First-principles data

We ran r2SCAN+rVV10 with HSE06 band edges on interstitial H in As2SeS2 in P21/c (in the growth that favours it most) and found that its ΔEf(q = +1) with the Fermi energy at the VBM is 0.08 eV and its ΔEf(q = -1) with the Fermi energy at the VBM is 2.76 eV.

We ran HSE06 on the (11-20) facet of uranium oxytetrafluoride (UOF4) in R3m (terminated by F over UOF2, from the bulk band edges) and found that its conduction band minimum below the vacuum level is 6.84 eV.

We ran HSE06 on Sn on Te's site in TeO2 in C2/c (remark: further charges may be stable) and found that its (0/-1) defect level above the top of the valence band is 1.94 eV, its (0/-1) defect level below the bottom of the conduction band is 1.83 eV, its (-1/-2) defect level above the top of the valence band is 2.48 eV and its (-1/-2) defect level below the bottom of the conduction band is 1.29 eV.

When a V(Ge) center in PtIn6Ge2O9 in Fm-3m (in the growth that favours it most) is calculated with r2SCAN with HSE06 band edges (remark: further charges may be stable), the E_form (EF at midgap) is 4.93 eV.

We ran HSE06 on Pr on Sr's site in Sr2ZnO3 in Pnma (site 4c at 0.09 0.25 0.22) (remark: 4f levels left out) and found that its (+1/0) defect level above the top of the valence band is 4.27 eV and its (+1/0) defect level below the bottom of the conduction band is 0.03 eV.

When Zn vacancy in ZnAlPSe in R3m is calculated with DD-RSH-CAM (remark: further charges may be stable), the (-1/-2) defect level above the top of the valence band is 1.58 eV and the (-1/-2) defect level below the bottom of the conduction band is 1.64 eV.

When an O(As) center in CdGeAsP in I2_12_12_1 is calculated with r2SCAN with HSE06 band edges, the (+1/-1) defect level above the top of the valence band is 0.51 eV and the (+1/-1) defect level below the bottom of the conduction band is 0.54 eV.

When the (110) surface of Y7In3N2 in Cmmm (ending in half a plane of Y over YN, Y and In) is calculated with r²SCAN, the WF is 2.79 eV.

We ran r²SCAN on a random alloy of Cu2CdSiSe2S2 in Pmn21 and found that its alloy mixing energy E_mix is 7.7 meV atom⁻¹, its regular solution parameter Ω is 0.062 eV per shared site, its density is 4.91 g/cm³ and its volume expansion relative to Vegard's rule is -0.1 %.

We ran r2SCAN with HSE06 band edges on a Ba(Sc) center in BaAgScS3 in Pnma (in the growth that favours it most) (remark: further charges may be stable) and found that its ΔEf(q = -1) with the Fermi energy at the VBM is 2.36 eV.

We ran r²SCAN on the (100) facet of RhPS in Pca2_1 (terminated by PS over Rh, from the bulk band edges) and found that its conduction band minimum below the vacuum level is 4.30 eV.

We ran r2SCAN with HSE06 band edges on Sn on In's site in Sr2InNbO6 in P21/c (in the growth that favours it most) and found that its ΔEf(q = +1) with the Fermi energy at the VBM is -3.46 eV, its ΔEf(q = 0) with the Fermi energy at the VBM is 1.01 eV and its ΔEf(q = -1) with the Fermi energy at the VBM is 5.74 eV.

When Al vacancy in GaAl2N3 in Cm (site 2a at 0.39 0 0.28) is calculated with r2SCAN with HSE06 band edges, the PL FWHM (300 K, electron capture, initial charge -2) is 0.59 eV.

We ran r2SCAN with HSE06 band edges on As vacancy in Ti2RhIrAs2 in Pm (site 1b at 0.12 0.5 0.88) (remark: further charges may be stable) and found that its (-2/-3) defect level above the top of the valence band is 1.28 eV and its (-2/-3) defect level below the bottom of the conduction band is 0.44 eV.

We ran HSE06 on a V(O) center in ilmenite-type magnesium metagermanate and found that its (-1/-2) defect level above the top of the valence band is 5.87 eV and its (-1/-2) defect level below the bottom of the conduction band is 0.06 eV.

We ran r2SCAN+rVV10 on BiGeTe3 in P21/m and found that its single-layer thickness (outermost atoms, center to center) is 7.58 Å, its bulk interlayer spacing is 10.53 Å and its nearest atom-pair distance across the interlayer gap is 3.62 Å.